{"compound": "alpha-cristobalite SiO2 (101) surface carrying 4.9 × 10¹⁴ single silanols/cm²", "system": "band of the O-H stretch of weakly hydrogen-bonded OH bonded to Si (the higher in wavenumber of 2 such; 2 modes per cell) at the reacting site before the step O-H* + SiH2I2 → O-SiH2I* + HI, cell covering 1.6 square nanometres", "method": "r2SCAN+rVV10", "mean length of the bonds involved in the stretch [angstrom]": 0.964, "bond-parallel Cartesian force constant k∥ between the two bonded atoms [eV/Å²]": 48.9, "H···O H-bond distance [angstrom]": 2.55}